| compound | system | method | remark | result |
|---|---|---|---|---|
| CH₂NH₂* → CHNH₂* + H* on Al/Cu-terminated η2-CuAl(001) (axes b < c < a) | - | optB88-vdW//rev-vdW-DF2 | the same calculation in rev-vdW-DF2 missed its lab check; a much lower path may exist | activation energy from the adsorbed reactant 1.70 eV |
| hydroxylated monoclinic ZrO2(001), with 7.5 bridging OH per nm², after adsorbing 5.6 HCl per nm² | 1.07 nm² cell | r2SCAN+rVV10 | a rebuilt layer, which a real surface needn't reach; from a provisional projection | mean ICOHP of the intact Zr–O back bonds before modification, for surface Zr bonded to 1 Cl of the added atoms -4.04 eV; average Zr-O back-bond ICOHP after surface modification (unbroken bonds, surface Zr with 1 added Cl) -4.20 eV |